Calculations on NaAu3TiS4 (space group P-43m) with DFT-r2SCAN (remark: without LO-TO splitting) yield a highest zone-center phonon of 376 cm⁻¹. Calculations on beta-NiMn with r2SCAN-L yield a magnetic moment of 2.26 μB per atom. With DFT-HSE06, we obtain for CdCoNiPb (space group F-43m) a volume of 16.9 Å³ per atom. Calculations on monoclinic Sc2InGaN4 (space group C2/m, monoclinic) with HISS yield a calculated band gap of 3.56 eV. With SevenNet-0 (machine-learned potential), we obtain for monoclinic Hg3ZnS3Te (space group Pm, monoclinic) a shear modulus (Hill average) of 12.45 GPa, a Young's modulus (Hill average) of 34.20 GPa, a Poisson's ratio (Hill average) of 0.374, a longitudinal speed of sound in a polycrystal of 3.043 km/s, a transverse speed of sound in a polycrystal of 1.365 km/s and an elastic Debye temperature of 151.5 K. With r2SCAN+SOC, we obtain for tetragonal Y3ScIr4 (space group P4/mmm, tetragonal) a volume of 19.0 Å³ per atom. Calculations on Pt8Pd2ZnHg (space group I4/mmm) with MACE-MPA-0 (machine-learned potential) (remark: without LO-TO splitting) yield a highest zone-center phonon of 189 cm⁻¹. With DFT-PBEsol, we obtain for CdP2 (space group Pna21) (-0.5% uniaxial strain along [010]) an energy relative to the unstrained cell of 0.107 meV/atom and a uniaxial stress, positive in tension of -0.299 GPa.